{"formula": "orthorhombic TiSi2", "sg": "Fddd, orthorhombic", "case": "point defect N_i, ground-state configuration, N adjacent to 2 Si and 1 Ti, for NH3 reacting to give dissolved N and free H2", "xc": "PBEsol on rescaled r2SCAN geometries", "remark": "not checked against measurements", "solution energy without ZPE correction [eV]": 1.72, "energy of dissolution (r2SCAN ZPVE included) [eV]": 1.32}
{"formula": "cubic NiAl", "sg": "Pm-3m, cubic", "case": "point defect Ag_Ni, chemical potentials bounded by the elemental phases or spontaneous vacancy formation, competing compounds not considered", "xc": "PBEsol on r2SCAN geometries", "remark": "not checked against measurements", "defect formation energy of dissolved Ag, Ni-rich chemical potentials, bulk Ag reference [eV]": 1.63, "defect formation energy of dissolved Ag, Al-rich chemical potentials, bulk Ag reference [eV]": 0.51}
{"formula": "one Sr interstitial in carbon-doped oxide (SiCOH) with one in four bridges being CH2", "case": "charge +1, Fermi level at the gap centre, ⟨lowest-energy site⟩ averaged over the simulation cells", "xc": "PBEsol on r2SCAN geometries", "remark": "not checked against measurements; the glass is a bond-switching model", "solution energy referenced to bulk Sr [eV]": -0.14, "solution energy relative to a free Sr atom [eV]": -1.95}
{"formula": "interstitial Zn in amorphous Ta36Si14N50", "case": "starting positions at the largest voids, after relaxation, mean over sites", "xc": "PBEsol on r2SCAN geometries", "remark": "not checked against measurements; a learned potential made the glass; the glass settled further at some sites", "solution energy referenced to bulk Zn [eV]": 0.58}
{"formula": "a-Ga2O3", "case": "one He atom, lowest-energy site in one cell, centered 2.72 Å from the nearest atom of the pristine glass, shortest contact He–O 2.76 Å", "xc": "PBE0-D3(BJ) on r2SCAN+rVV10 geometries", "remark": "not checked against measurements; a learned potential made the glass", "E(host + dissolved gas) − E(host) − E(free gas) [eV]": 0.00}
{"formula": "an extra Tl atom in hydrogenated amorphous silicon carbonitride (SiCN:H) with 39% H", "case": "charge +3, Fermi level at mid-gap, mean over cells' lowest sites", "xc": "r2SCAN+rVV10 on r2SCAN geometries", "remark": "not checked against measurements; the glass is a bond-switching model", "solution energy referenced to bulk Tl [eV]": 5.87, "solution energy relative to a free Tl atom [eV]": 3.52}
{"formula": "tetragonal Mo2N", "sg": "I4_1/amd, tetragonal", "case": "point defect Ru_i", "xc": "optB86b-vdW on r2SCAN geometries", "remark": "not checked against measurements; the host's order may not be its lowest; the perfect host can distort, which makes this less sure; a lower, rearranged form of the interstitial may be missing; a lower, disordered structure isn't counted", "solution energy of Ru relative to bulk Ru [eV]": 4.92}
{"formula": "hexagonal ZrB2", "sg": "P6/mmm, hexagonal", "case": "point defect W_Zr, chemical potentials bounded by the elemental phases or spontaneous vacancy formation, competing compounds not considered", "xc": "optB86b-vdW on r2SCAN geometries", "remark": "not checked against measurements; may not be converged with the cell's size", "defect formation energy of dissolved W, Zr-rich chemical potentials, bulk W reference [eV]": 2.73, "defect formation energy of dissolved W, B-rich chemical potentials, bulk W reference [eV]": -0.43}
{"formula": "one extra Sn atom in 7% F fluorosilicate glass (SiOF)", "case": "charge +1, Fermi level at the gap centre, ⟨lowest-energy site⟩ averaged over the simulation cells", "xc": "r²SCAN", "remark": "not checked against measurements; the glass is a bond-switching model", "solution energy referenced to bulk Sn [eV]": 2.10, "solution energy relative to a free Sn atom [eV]": -1.03}
{"formula": "amorphous SiOCN with 11% H (modelled as Si40O40N18C10H14)", "case": "one He atom, at one cell's lowest site, centred 3.01 Å from the nearest atom of the undisturbed glass, closest contact He to H 3.01 Å", "xc": "rev-vdW-DF2 on r2SCAN+rVV10 geometries", "remark": "not checked against measurements; the glass is a bond-switching model", "E(host + dissolved gas) − E(host) − E(free gas) [eV]": -0.06}
{"formula": "tetragonal IrO2", "sg": "P4_2/mnm, tetragonal", "case": "point defect Ru_i", "xc": "optB86b-vdW on r2SCAN geometries", "remark": "not checked against measurements", "solution energy of Ru relative to bulk Ru [eV]": 4.79}
{"formula": "amorphous SiO2 with one OH group to six Si (modelled as Si36O75H6)", "case": "one CO2 molecule, at one cell's lowest site, centred 2.77 Å from the nearest atom of the undisturbed glass, closest contact O to H 2.69 Å", "xc": "r2SCAN on r2SCAN+rVV10 geometries", "remark": "not checked against measurements; the glass is a bond-switching model", "E(host + dissolved gas) − E(host) − E(free gas) [eV]": -0.17}
{"formula": "an extra Al atom in phosphosilicate glass with one P to eight Si", "case": "charge +2, Fermi level at mid-gap, mean over cells' lowest sites", "xc": "HSE06 on r2SCAN geometries", "remark": "not checked against measurements; the glass is a bond-switching model; charge or spin leaves the guest in some cells", "solution energy relative to a free Al atom [eV]": -2.83}
{"formula": "an extra Ag atom in amorphous Na2Si2O5", "case": "charge +2, Fermi level at mid-gap, mean over cells' lowest sites", "xc": "r2SCAN+rVV10 on r2SCAN geometries", "remark": "not checked against measurements; a learned potential made the glass", "solution energy referenced to bulk Ag [eV]": 3.73, "solution energy relative to a free Ag atom [eV]": 0.56}
{"formula": "ScAl", "sg": "Pm-3m", "case": "H trapped at a vacancy of Sc, H next to 2 Al and 3 Sc, including the vacancy's formation, H taken from H2 gas, removed Sc referred to the pure element", "xc": "RPBE on rescaled r2SCAN geometries", "remark": "not checked against measurements", "solution energy without ZPE correction [eV]": 1.37, "energy of dissolution (r2SCAN ZPVE included) [eV]": 1.40}
{"formula": "cubic Al3Sc", "sg": "Pm-3m, cubic", "case": "one I atom captured by the Sc monovacancy, I with 3 Sc and 9 Al neighbors, one Al leaving its site to form the antisite Al_Sc, incl. vacancy formation, μ_I from HI consumed and H2 released, μ_Sc from pure Sc", "xc": "RPBE on rescaled r2SCAN geometries", "remark": "not checked against measurements", "solution energy without ZPE correction [eV]": 5.27, "energy of dissolution (r2SCAN ZPVE included) [eV]": 5.28}
{"formula": "a-Si4O5N2", "case": "one Xe atom, lowest-energy site in one cell, centered 2.12 Å from the nearest atom of the pristine glass, shortest contact Xe–O 3.06 Å", "xc": "PBE0-D3(BJ) on r2SCAN+rVV10 geometries", "remark": "not checked against measurements; a learned potential made the glass; bonds of the glass change", "E(host + dissolved gas) − E(host) − E(free gas) [eV]": 0.24}
{"formula": "cubic TiN", "sg": "Fm-3m, cubic", "case": "point defect Si_N, chemical potentials bounded by the elemental phases or spontaneous vacancy formation, competing compounds not considered", "xc": "PBEsol on r2SCAN geometries", "remark": "not checked against measurements", "defect formation energy of dissolved Si, Ti-rich chemical potentials, bulk Si reference [eV]": 3.98, "defect formation energy of dissolved Si, N-rich chemical potentials, bulk Si reference [eV]": 6.51}
{"formula": "Ge-atom interstitial in amorphous SiCN:H film material with hydrogen concentration of 39 at.%", "case": "charge 0 e, most stable site in each amorphous cell, cell-averaged", "xc": "PBEsol on r2SCAN geometries", "remark": "not checked against measurements; the glass is a bond-switching model", "solution energy referenced to bulk Ge [eV]": 1.13, "solution energy relative to a free Ge atom [eV]": -3.02}
{"formula": "amorphous Si46N32C26H28 (SiCN:H, [H] = 21 at.%)", "case": "one Kr atom, lowest-energy site in one cell, centered 2.36 Å from the nearest atom of the pristine glass, shortest contact Kr–H 2.42 Å", "xc": "PBE0-D3(BJ) on r2SCAN+rVV10 geometries", "remark": "not checked against measurements; the glass is a bond-switching model; bonds of the glass change; counted from a lower form of the glass", "E(host + dissolved gas) − E(host) − E(free gas) [eV]": -0.31}
{"formula": "tetragonal MoSi2", "sg": "I4/mmm, tetragonal", "case": "point defect W_Si", "xc": "r²SCAN", "remark": "not checked against measurements; may not be converged with the cell's size", "heat of solution of tungsten (references: bulk W and bulk Si) [eV]": 3.72}
{"formula": "interstitial Co in amorphous Al2O3", "case": "charge +3, Fermi level at the gap centre, ⟨lowest-energy site⟩ averaged over the simulation cells", "xc": "r²SCAN", "remark": "not checked against measurements; a learned potential made the glass; an electronic state is unsure", "solution energy referenced to bulk Co [eV]": 3.61, "solution energy relative to a free Co atom [eV]": -1.01}
{"formula": "an extra Y atom in amorphous Al2O3", "case": "charge +3, Fermi level at mid-gap, mean over cells' lowest sites", "xc": "PBEsol on r2SCAN geometries", "remark": "not checked against measurements; a learned potential made the glass; the glass settled further in some cells", "solution energy referenced to bulk Y [eV]": -3.92, "solution energy relative to a free Y atom [eV]": -8.53}
{"formula": "H-free amorphous silicon oxycarbide with 9 at.% C (Si42C10O64 model)", "case": "one Cl2 molecule, lowest-energy site in one cell, centered 3.33 Å from the nearest atom of the pristine glass, shortest contact Cl–O 2.76 Å", "xc": "r2SCAN+rVV10", "remark": "not checked against measurements; the glass is a bond-switching model; for the intact gas, which may also react with the glass", "E(host + dissolved gas) − E(host) − E(free gas) [eV]": -0.60, "zero-point energy (ZPE) contribution to the energy of solution [eV]": 0.02}
{"formula": "an extra Li atom in amorphous silicon oxycarbide with 9% C and no H", "case": "charge +1, Fermi level at mid-gap, mean over cells' lowest sites", "xc": "PBEsol on r2SCAN geometries", "remark": "not checked against measurements; the glass is a bond-switching model", "solution energy referenced to bulk Li [eV]": -1.74, "solution energy relative to a free Li atom [eV]": -3.42}
{"formula": "hexagonal WC", "sg": "P-6m2, hexagonal", "case": "point defect Mo_W", "xc": "RPBE on r2SCAN geometries", "remark": "not checked against measurements", "heat of solution of molybdenum (references: bulk Mo and bulk W) [eV]": 0.04}
{"formula": "trigonal Ni2Al3", "sg": "P-3m1, trigonal", "case": "point defect C_i, C at the most stable site, with 1 Ni and 4 Al neighbors, relative to diamond", "xc": "RPBE on rescaled r2SCAN geometries", "remark": "not checked against measurements", "solution energy without ZPE correction [eV]": 2.68}
{"formula": "low-k organosilicate glass (SiCOH) with a 1:3 CH3:Si ratio (Si30C10O55H30 supercell)", "case": "one H2 molecule, lowest-energy site in one cell, centered 3.01 Å from the nearest atom of the pristine glass, shortest contact H–O 2.67 Å", "xc": "r2SCAN on r2SCAN+rVV10 geometries", "remark": "not checked against measurements; the glass is a bond-switching model", "E(host + dissolved gas) − E(host) − E(free gas) [eV]": -0.03}
{"formula": "Ti2N", "sg": "P42/mnm", "case": "Cu on N's site", "xc": "RPBE on r2SCAN geometries", "remark": "not checked against measurements", "E_sol(Cu) vs. bulk Cu and N2 [eV]": 6.40}
{"formula": "PtAl2", "sg": "Fm-3m", "case": "O trapped at a vacancy of Al, O next to 3 Al, one Pt atom moved from its own site to a site of Al, including the vacancy's formation, O taken from O2 gas, removed Al referred to the pure element", "xc": "PBEsol on rescaled r2SCAN geometries", "remark": "not checked against measurements", "solution energy without ZPE correction [eV]": -0.21, "energy of dissolution (r2SCAN ZPVE included) [eV]": -0.18}
{"formula": "Ni3Si", "sg": "Pm-3m", "case": "B trapped at a vacancy of Si, B next to 12 Ni, including the vacancy's formation, B taken from α-rhombohedral B, removed Si referred to the pure element", "xc": "PBEsol on rescaled r2SCAN geometries", "remark": "not checked against measurements", "solution energy without ZPE correction [eV]": 2.58}
{"formula": "tetragonal TiAl3", "sg": "I4/mmm, tetragonal", "case": "point defect W_Ti, chemical potentials bounded by the elemental phases or spontaneous vacancy formation, competing compounds not considered", "xc": "PBEsol on r2SCAN geometries", "remark": "not checked against measurements", "defect formation energy of dissolved W, Ti-rich chemical potentials, bulk W reference [eV]": 0.73, "defect formation energy of dissolved W, Al-rich chemical potentials, bulk W reference [eV]": -0.88}